| crystal | symmetry | system | theory | remark | result |
|---|---|---|---|---|---|
| aluminum (Al) | Fm-3m, #225 | (111) cleavage through a layer of substitutional Zr on Al sites, Γ_Zr = 3.63 nm⁻² (1 per 4 primitive 2D cells), cell charge q = 0, cut between atomic planes spaced by 2.30 Å, post-cleavage state with Zr on the geometry-optimized surface | r²SCAN | - | E_vac − EF (of the face with Zr) 4.15 eV |
| monoclinic hafnium dioxide | P2_1/c, #14 | Br(O), O site in a shell of 3 Hf, mean radius 2.08 Å, charge states +4 and +3 with net moments of 1 μB and 0 μB respectively | HISS | it has rearranged away from the named sites; one charge is never the lowest (negative U); such values missed their lab check | emission linewidth at 0 K for electron capture by the +4 charge state 0.52 eV |
| electron-attachment-induced dissociation of gaseous CuH into Cu⁻ and a neutral hydrogen atom | - | - | PBE0-D3(BJ)//ωB97X-D3(BJ) | not checked against measurements | thermochemical threshold at 0 K 1.46 eV |
| gas-phase reaction WCl4(NMe2)2 → WCl3(NMe2)2 + Cl | - | - | a collision-limit estimate on ωB97M(2)//PBE0-D3(BJ) | not checked against measurements | upper-bound log10 k(p→∞) at 200 °C, with k in s⁻¹ -11.1; upper-bound log10 k(p→∞) at 300 °C, with k in s⁻¹ -6.2; upper-bound log10 k(p→∞) at 400 °C, with k in s⁻¹ -2.7 |
| amorphous In-Ga-O with In:Ga = 2:1 | - | Ga atom (bonded to 5 O at 1.82 to 2.19 Å), defect-free, melt-quenched sample 1 | HSE06 on r2SCAN geometries | such values missed their lab check; a learned potential made the glass | C_Q(⁷¹Ga) 25.2 MHz |
| gas-phase dissociative ionization e⁻ + SnMeEt → SnMe + C2H5⁺ + 2 e⁻ | - | - | B2GP-PLYP-D3(BJ)//ωB97X-D3(BJ) | not checked against measurements | thermochemical threshold at 0 K 10.24 eV |
| NbSi2 | P6222 | Nb vacancy | r2SCAN + dilute-defect thermodynamics | not checked against measurements | effective defect formation energy in the stoichiometric compound at low temperature 2.37 eV |
| NH2/NH-terminated β-Si3N4(0001) (6.0 NH2 nm⁻², 6.0 NH nm⁻²) | - | reaction N-SiH(NMe2)2* + N2H4 → N-SiH(NMe2)(NHNH2)* + HNMe2 (co-reactant's ligand exchange; following N-H* + SiH(NMe2)3 → N-SiH(NMe2)2* + HNMe2; the grafted Si is bonded to one NH of the surface), cell cross-section 1.50 nm² parallel to the surface | transition-state theory on rev-vdW-DF2//r2SCAN+rVV10 | r2SCAN+rVV10 missed its lab check on barriers; a higher saddle may lie on the way | log10(rate/s⁻¹) per free site from the gas at 1 Torr, 100 °C -12.7; log10(rate/s⁻¹) per free site from the gas at 1 Torr, 200 °C -9.7; log10(rate/s⁻¹) per free site from the gas at 1 Torr, 300 °C -7.8; log10(rate/s⁻¹) per free site from the gas at 1 Torr, 400 °C -6.4; log10 of the rate constant in s⁻¹ from the adsorbed state at 100 °C -7.2; log10 of the rate constant in s⁻¹ from the adsorbed state at 200 °C -3.1 |
| HexSH adsorbed on bare W(110) | - | coverage 0.88 per nm², reacted: split into C6H13S (on W) and H (on W), 1 S-H bond opened | vdW-DF2 | the same calculation in r2SCAN+rVV10 missed its lab check; other products may be lower | reactive adsorption energy E_ads vs. gas-phase adsorbate (more negative = stronger binding) -2.64 eV |
| formation of [TaF5(H2O)2] from [TaF4(OH)(H2O)] and HF in aqueous solution | - | - | ωB97M-V/SMD//B3LYP-D4 with 12 explicit outer waters plus a DLPNO-CCSD(T) correction found without them | not checked against measurements, and ωB97M-V/SMD's mean absolute error on binding constants is 1.8 log units | common logarithm of the reaction equilibrium constant at 25 °C -0.8 |
| gaseous SrCp | - | name: (cyclopentadienyl)strontium | ωB97M-V without VV10//ωB97X-D3(BJ) | - | permanent dipole moment (PDM) 1.32 D |
| amorphous oxide with a metal composition of In:Ga:Zn = 2:1:1 | - | O atom (bonded to 1 In, 1 Ga and 1 Zn; to 1 In, 2 Ga and 1 Zn without the defect; 2.71 Å from the defect) at an O vacancy holding one H (charge +1; as H on metal; the missing O was bonded to 1 In, 1 Ga and 1 Zn; nearest metals Zn at 1.7 Å, In at 2.1 Å, Ga at 2.5 Å, Ga at 3.0 Å and Zn at 3.6 Å) | LAK on r2SCAN geometries | such values missed their lab check; a learned potential made the glass; includes a lasting rearrangement of the glass | ¹⁷O quadrupole coupling constant (C_Q) 5.52 MHz |
| pristine amorphous Al2O3 surface | - | ligand transfer O* + SO2Cl2 → O-SO2Cl* + Cl*, which hands Cl to a top Al atom (originally bonded to 3 O), simulation cell with a 1.11 nm² cross-section parallel to the surface | transition-state theory on r2SCAN+rVV10 | not checked against measurements; a higher saddle may lie on the way; one patch of a glass that a learned potential made | log10(rate/s⁻¹) per free site, from the gas at 1 Torr and 150 °C 2.9; log10(rate/s⁻¹) per free site, from the gas at 1 Torr and 250 °C 2.5; log10(rate/s⁻¹) per free site, from the gas at 1 Torr and 350 °C 2.2; log10 of the rate constant (s⁻¹) from the adsorbed state at 150 °C 5.6; log10 of the rate constant (s⁻¹) from the adsorbed state at 250 °C 7.2; log10 of the rate constant (s⁻¹) from the adsorbed state at 350 °C 8.3 |
| amorphous phase of Al2SiO5 | - | reaction Al-O + HF → Al-F + H-O of one molecule with one Al-O bond, local geometry of one 1.72 Å bond selected for an energetically low transition state: target Al linked to 4 O, outgoing O to 1 Si and 1 Al at 121° relative to the reacting bond | rev-vdW-DF2 on r2SCAN+rVV10 geometries | barely checked against measurements; a learned potential made the glass; probably about 0.2 eV too low, to judge by coupled cluster on molecules; the search is unsure in glasses with a metal; next to no barrier is left with zero-point energy; the attacked bond doesn't fully break | activation energy relative to the molecule's lowest-energy state next to the bond 0.02 eV |
| bare Mo(110) | - | surface Mo atom (bonded to 10 Mo, and to F and C of the adsorbate; level with the adsorbate-free surface's top heavy atom) beside intact adsorbed hexafluorobutadiene, coverage 0.89 per nm² | PBEsol ΔSCF on r2SCAN+rVV10 geometries | its lab check passed, but had no case like this; at best metastable, as a reacted form is lower | Mo 3d5/2 binding energy (referenced to the Fermi level, calibrated to one measured line) 227.82 eV; Mo 3d5/2 BE shift from the substrate signal -0.08 eV |
| gas-phase dissociative ionization e⁻ + SnH3(NHtBu) → SnH2(NHtBu)⁺ + H + 2 e⁻ | - | - | PBE0-D3(BJ)//ωB97X-D3(BJ) | not checked against measurements | thermochemical threshold at 0 K 9.45 eV |
| dissociation of SiCl3(NCO) into SiCl2(NCO) and Cl in the gas phase | - | - | B2GP-PLYP-D3(BJ)//ωB97X-D3(BJ) | not checked against measurements | bond dissociation energy D_0 4.68 eV |
| bixbyite indium sesquioxide | - | F(O)-Zn(In) complex, net charge 0, at the In lattice position having 6 O atoms 2.13 to 2.23 Å away | r²SCAN | such values missed their lab check, which had only other elements | initial-state In 3d core-level binding-energy shift relative to the perfect crystal (single atom 2.7 Å from the defect center, lower value of the 2 inequivalent sites at that distance) 0.14 eV; initial-state In 3d core-level shift (CLS, binding-energy scale) from pristine bulk for one atom in the shell 2.7 Å from the defect center, higher in value of the shell's 2 site classes 0.20 eV; ΔEB(In 3d) w.r.t. perfect bulk (initial-state approx., 1 atom, 3.1 Å from defect center) 0.26 eV |
| polar orthorhombic (Pca21) ZrO2 with Gd on 6.25% of the cation sites and compensating vacancies on 1.56% of the O sites | - | (111) film, εxx = εyy = -2%, single SQS cell (Zr30Gd2O63) | r2SCAN+rVV10 | the polar phase is strongly distorted | average volume per cation 33.84 Å³; avg. polar displacement of anions vs. ideal fluorite lattice sites 0.185 Å; average in-plane stress (positive = tensile, negative = compressive) -4.9 GPa |
| monoclinic ZrO2 (P21/c) alloyed with Al and W at 12.5% and 6.25% of the metal sites, respectively | - | fully relaxed Zr26Al4W2O64 supercell, one special quasi-random structure | LDA | - | εr^S (static, mean) 20.5; smallest principal component of the clamped static dielectric tensor 16.2; intermediate principal static κ at fixed strain 20.5; highest principal static relative permittivity at constant strain 24.6 |
| OH-terminated SiO2(101) (α-cristobalite, single silanols, 4.9 OH nm⁻²) | - | etch step (*O)2TiF2 + HCl(g) → (*O)TiClF2 + *OH (HCl breaking the Ti-O back bond; once the site has reacted with 1 HF; Ti in place of the reacting Si atom; the site also has a dative bond to *OH), computational cell spanning 1.63 nm² in the surface plane | transition-state theory on RPBE//r2SCAN+rVV10 | r2SCAN+rVV10 missed its lab check on barriers | log10(r/s⁻¹) for barrier crossing per vacant site from the gas at 1 Torr and 25 °C -12.7; log10(r/s⁻¹) for barrier crossing per vacant site from the gas at 1 Torr and 250 °C -6.3; log10(r/s⁻¹) for barrier crossing per vacant site from the gas at 1 Torr and 600 °C -2.8 |
| CuAu-type InGaAs2 | - | Y(Ga), 0 charge state, (001) monolayer superlattice of In and Ga planes approximating the largely random alloy | r²SCAN | - | mean QTAIM charge q(As) of 4 atoms 2.7 Å from the centre of the defect -0.98 e; mean QTAIM charge q(In) of 8 atoms 4.2 Å from the centre of the defect 0.70 e; mean QTAIM charge q(Ga) of 4 atoms 4.3 Å from the centre of the defect 0.69 e |
| Zr2Ni3Si4 | Cmce, #64 | r2SCAN cell and atomic positions, with b > c > a | PBEsol + Boltzmann transport with a constant mean free path | the same calculation in r2SCAN missed its lab check; a component's sign depends on the scattering that is assumed; so anisotropic that a polycrystal's value can lie far from the mean | ordinary Hall coefficient for B ∥ a and ωcτ ≪ 1 at 295 K (RH < 0 for electrons) 6.60 ×10⁻¹⁰ m³/C; low-field ordinary Hall constant at 295 K for a field applied along the b direction (positive if hole-like) 2.36 ×10⁻¹⁰ m³/C; low-field ordinary RH (295 K, H ∥ c) -0.758 ×10⁻¹⁰ m³/C; ordinary RH at 295 K (low-field limit, directional average, negative if electron-like) 2.73 ×10⁻¹⁰ m³/C |
| Si-Si scission by HF(aq) (Si model cluster: SiH2(OH)-Si(SiH3)3) | - | with 3 extra explicit water molecules and 1 M etchant, via an associative route | ωB97M-V/C-PCM//B3LYP-D4 | this method missed its lab check | effective activation Gibbs energy at 25 °C (maximum rise above the lowest preceding minimum, reactants included) 65.3 kJ mol⁻¹; log₁₀(k_TST/s⁻¹) per bond (25 °C, [etchant] = 1 M) 1.3 |